- am-InGaZnO₄, O atom (neighbours Ga at 1.89 Å (which has 4 O), Ga at 1.92 Å (4 O), In at 2.20 Å (5 O), Zn at 2.20 Å (5 O); 2.54 Å from the defect) at an O vacancy (charge +2; the missing O was bonded to 3 In and 1 Ga; nearest metals Ga at 2.2 Å, In at 2.2 Å, In at 2.3 Å, In at 2.6 Å and Ga at 3.4 Å): LAK on r2SCAN geometries (remark: such values missed their lab check; a learned potential made the glass) ¹⁷O quadrupolar coupling constant C_Q 1.76 MHz, electric field gradient asymmetry parameter 0.57
- amorphous In-Ga-Zn-O (In:Ga:Zn = 1:1:4), O atom (bonded to 1 Ga and 3 Zn; 3.18 Å from the defect) at an O vacancy holding one H (charge +1; as H on metal; the missing O was bonded to 1 In, 1 Ga and 2 Zn; nearest metals Ga at 1.9 Å, Zn at 2.0 Å, In at 2.5 Å, Zn at 2.6 Å and Zn at 3.3 Å): LAK on r2SCAN geometries (remark: such values missed their lab check; a learned potential made the glass) ¹⁷O quadrupolar coupling constant C_Q -2.45 MHz
- amorphous In-Ga-Zn-O (In:Ga:Zn = 1:3:2), O atom (bonded to 1 In and 3 Zn; 3.96 Å from the defect) at an O vacancy (charge +2; the missing O was bonded to 1 In and 3 Ga; nearest metals Ga at 2.2 Å, In at 2.3 Å, Ga at 2.5 Å, Ga at 2.6 Å and Ga at 3.0 Å): LAK on r2SCAN geometries (remark: such values missed their lab check; a learned potential made the glass) ¹⁷O quadrupolar coupling constant C_Q 1.56 MHz
- amorphous In-Ga-Zn-O (In:Ga:Zn = 1:4:1), O atom (bonded to 1 In and 2 Ga; 3.46 Å from the defect) at interstitial H (charge -1; as H on metal; nearest metals Zn at 1.6 Å, Ga at 1.8 Å, Ga at 2.7 Å, Ga at 3.4 Å and Ga at 3.4 Å): r2SCAN (remark: such values missed their lab check; a learned potential made the glass; usually not the lowest form at this charge) ¹⁷O quadrupolar coupling constant C_Q 3.49 MHz, electric field gradient asymmetry parameter 0.33
- amorphous In-Ga-Zn oxide (In:Ga:Zn = 2:2:1), O atom (bonded to 2 In and 2 Zn; 2.51 Å from the defect) at interstitial H (charge -1; as a hydroxyl; nearest metals Ga at 2.4 Å, In at 2.4 Å, Zn at 2.5 Å, Zn at 2.7 Å and In at 3.1 Å): LAK on r2SCAN geometries (remark: such values missed their lab check; a learned potential made the glass; metals trap two of the electrons, and in HSE06 such forms are almost never as stable as charge +1; includes a lasting rearrangement of the glass) ¹⁷O quadrupolar coupling constant C_Q 3.03 MHz
- amorphous oxide of In and Zn in the atomic ratio 1:3, O atom (bonded to 4 Zn; 2.94 Å from the defect) at an O vacancy (charge +2; the missing O was bonded to 1 In and 3 Zn; nearest metals Zn at 1.9 Å, In at 2.6 Å, Zn at 2.7 Å, Zn at 2.7 Å and Zn at 3.1 Å): HSE06 on r2SCAN geometries (remark: such values missed their lab check; a learned potential made the glass) ¹⁷O quadrupolar coupling constant C_Q -2.22 MHz
- amorphous In-Ga-Zn-O (In:Ga:Zn = 3:1:2), O atom (bonded to 2 In and 1 Ga; 3.35 Å from the defect) at interstitial H (charge +1; as a hydroxyl; nearest metals Zn at 2.5 Å, Ga at 2.5 Å, In at 2.6 Å, In at 2.8 Å and In at 2.9 Å): LAK on r2SCAN geometries (remark: such values missed their lab check; a learned potential made the glass) ¹⁷O quadrupolar coupling constant C_Q 4.65 MHz
- amorphous In-Ga-Zn-O (In:Ga:Zn = 1:3:6), O atom (bonded to 2 In and 2 Zn; 3.13 Å from the defect) at an O vacancy (charge +2; the missing O was bonded to 4 Zn; nearest metals Zn at 2.2 Å, Zn at 2.3 Å, Zn at 2.5 Å, Zn at 2.6 Å and Zn at 2.7 Å): r2SCAN (remark: such values missed their lab check; a learned potential made the glass) ¹⁷O quadrupolar coupling constant C_Q -2.32 MHz, electric field gradient asymmetry parameter 0.35
- amorphous In-Ga oxide (In:Ga = 1:2), O atom (neighbours Ga at 1.88 Å (which has 4 O), Ga at 1.89 Å (4 O), In at 2.27 Å (5 O); 2.92 Å from the defect) at an O vacancy holding one H (charge +1; as H on metal; the missing O was bonded to 2 In and 1 Ga; nearest metals Ga at 1.9 Å, In at 2.2 Å, In at 2.4 Å, Ga at 3.0 Å and Ga at 3.4 Å): LAK on r2SCAN geometries (remark: such values missed their lab check; a learned potential made the glass) ¹⁷O quadrupolar coupling constant C_Q 6.39 MHz, electric field gradient asymmetry parameter 0.25
- amorphous In-Ga-Zn-O (In:Ga:Zn = 1:1:2), O atom (bonded to 1 In and 2 Zn; 2.67 Å from the defect) at an O vacancy holding two H (charge +2; as one H on metal and a hydroxyl; the missing O was bonded to 2 In and 2 Zn; nearest metals In at 2.0 Å, Zn at 2.5 Å, In at 2.8 Å, Zn at 3.1 Å and Zn at 3.5 Å): HSE06 on r2SCAN geometries (remark: such values missed their lab check; a learned potential made the glass) ¹⁷O quadrupolar coupling constant C_Q 5.28 MHz
- amorphous In-Ga oxide (In:Ga = 3:1), O atom (bonded to 3 In; 3.06 Å from the defect) at an O vacancy (charge +2; the missing O was bonded to 4 In; nearest metals In at 2.0 Å, In at 2.2 Å, In at 2.3 Å, In at 3.0 Å and Ga at 3.2 Å): LAK on r2SCAN geometries (remark: such values missed their lab check; a learned potential made the glass; the sign means little, as η is near 1) ¹⁷O quadrupolar coupling constant C_Q 3.80 MHz
- amorphous oxide of Ga and Zn in the atomic ratio 5:1, O atom (bonded to 2 Ga; 3.11 Å from the defect) at interstitial H (charge +1; as a hydroxyl; nearest metals Ga at 2.3 Å, Ga at 2.4 Å, Zn at 2.4 Å, Ga at 2.7 Å and Ga at 2.8 Å): LAK on r2SCAN geometries (remark: such values missed their lab check; a learned potential made the glass; the sign means little, as η is near 1) ¹⁷O quadrupolar coupling constant C_Q -4.51 MHz
- amorphous In-Zn oxide (In:Zn = 1:2), O atom (bonded to 1 In and 3 Zn; 2.86 Å from the defect) at an O vacancy (charge 0; the missing O was bonded to 2 In and 2 Zn; nearest metals In at 2.0 Å, Zn at 2.0 Å, Zn at 2.1 Å, In at 2.4 Å and Zn at 3.4 Å): LAK on r2SCAN geometries (remark: such values missed their lab check; a learned potential made the glass; it may ionize in a larger cell; the sign means little, as η is near 1) ¹⁷O quadrupolar coupling constant C_Q 2.04 MHz
- amorphous oxide of In and Ga in the atomic ratio 1:5, O atom (bonded to 3 Ga; 2.63 Å from the defect) at an O vacancy holding one H (charge -1; as H on metal; the missing O was bonded to 3 Ga; nearest metals Ga at 1.6 Å, In at 1.8 Å, Ga at 2.1 Å, Ga at 3.1 Å and Ga at 3.4 Å): r2SCAN (remark: such values missed their lab check; a learned potential made the glass; metals trap two of the electrons, and in HSE06 such forms are almost never as stable as charge +1) ¹⁷O quadrupolar coupling constant C_Q 5.88 MHz, electric field gradient asymmetry parameter 0.43
- amorphous In-Ga-Zn-O (In:Ga:Zn = 4:2:3), O atom (bonded to 2 Ga and 2 Zn; to 1 In, 2 Ga and 1 Zn without the defect; 2.23 Å from the defect) at interstitial H (charge -1; as a hydroxyl; nearest metals Ga at 2.3 Å, Zn at 2.5 Å, Zn at 2.5 Å, Zn at 2.5 Å and Ga at 2.6 Å): r2SCAN (remark: such values missed their lab check; a learned potential made the glass; it may ionize in a larger cell; metals trap two of the electrons, and in HSE06 such forms are almost never as stable as charge +1) ¹⁷O quadrupolar coupling constant C_Q -2.23 MHz, electric field gradient asymmetry parameter 0.56
- amorphous In-Ga-Zn-O (In:Ga:Zn = 1:2:1), O atom (bonded to 2 In, 1 Ga and 1 Zn at 1.95 to 2.27 Å), defect-free, quenched sample 2: r2SCAN (remark: such values missed their lab check; a learned potential made the glass; the sign means little, as η is near 1) ¹⁷O quadrupolar coupling constant C_Q 1.94 MHz, electric field gradient asymmetry parameter 0.99